Computed values

Zr2In3Al3 [P-4m2], -1.5% uniaxial strain along [001] by PET-OMAD-S (machine-learned potential) -> ΔE vs. the undeformed cell 1.255 meV per atom, uniaxial normal stress (compression negative) -1.368 GPa
β-Zn2V2O7 [C2/m], -3.6% uniaxial strain along [100] by PBEsol -> ΔE vs. the undeformed cell 4.508 meV per atom, uniaxial normal stress (compression negative) -3.516 GPa
Ga2AsSb [R3m], +4.5% uniaxial strain along [0001], other dimensions held by CHGNet 0.3.0 (machine-learned potential) -> ΔE vs. the undeformed cell 8.416 meV per atom, uniaxial normal stress (compression negative) 2.256 GPa
Hf2TiWO8 [Pmmm], uniaxial strain ε = +2.4% along [100] by MACE-MPA-0 (machine-learned potential) -> ΔE vs. the undeformed cell 5.794 meV per atom, uniaxial normal stress (compression negative) 6.363 GPa
Al4PAs2Sb [Pm], uniaxial strain ε = +1.6% along [001] by PBEsol -> ΔE vs. the undeformed cell 1.859 meV per atom, uniaxial normal stress (compression negative) 1.576 GPa
FeCo6 [R-3m], +0.75% biaxial strain in the (0001) plane by PET-OMat-S (machine-learned potential) -> ΔE vs. the undeformed cell 1.483 meV per atom, average in-plane normal stress (+ tensile, − compressive) 2.837 GPa
InGaPSb [P3m1], (0001)-plane biaxial strain: +2% by PET-MAD-S 1.6 (machine-learned potential) -> ΔE vs. the undeformed cell 6.453 meV per atom, average in-plane normal stress (+ tensile, − compressive) 1.820 GPa
TiBi2S6 [Fdd2], +1.5% biaxial strain in the (001) plane by LDA (remark: doubtful: it relaxed to a cell whose proportions differ from the given one's by over 8%) -> ΔE vs. the undeformed cell 1.226 meV per atom, average in-plane normal stress (+ tensile, − compressive) 0.462 GPa
InB2N3, isolated sheet, uniaxial strain εyy = +0.75%, y in-plane and ⊥ shortest lattice vector by LDA -> ΔE vs. the undeformed cell 1.026 meV per atom, σ2D (uniaxial, tensile positive) 1.289 N/m
Sr2H2ClBr [P4mm], shear strain of +2.25% between the [110] and [001] directions by rev-vdW-DF2 -> ΔE vs. the undeformed cell 0.837 meV per atom, shearing stress 0.582 GPa
CuAu-ordered GaAlAs2, (001)-plane biaxial strain: +2% by GFN1-xTB (tight binding) -> ΔE vs. the undeformed cell 4.349 meV per atom, average in-plane normal stress (+ tensile, − compressive) 1.479 GPa
HfTi4N5 [I4/m], -4.5% biaxial strain in the (100) plane by PET-OMat-S (machine-learned potential) -> ΔE vs. the undeformed cell 82.26 meV per atom, average in-plane normal stress (+ tensile, − compressive) -31.78 GPa
Fe2Co3Ni3 [P-4m2], -1% biaxial strain in the (001) plane by PET-OMat-S (machine-learned potential) -> ΔE vs. the undeformed cell 1.318 meV per atom, average in-plane normal stress (+ tensile, − compressive) -1.960 GPa
SnGeSi2O8 [P1], +3% biaxial strain in the (001) plane by PET-OMat-S (machine-learned potential) -> ΔE vs. the undeformed cell 9.715 meV per atom, average in-plane normal stress (+ tensile, − compressive) 3.110 GPa
MgZnHfSnO6 [R3], uniaxial strain ε = +2.4% along [0001] by PBEsol -> ΔE vs. the undeformed cell 3.858 meV per atom, uniaxial normal stress (compression negative) 4.794 GPa
Pb2SSe, isolated sheet, isotropic in-plane strain of -1.5% by PBEsol -> ΔE vs. the undeformed cell 5.753 meV per atom, average in-plane stress (tensile positive) -1.397 N/m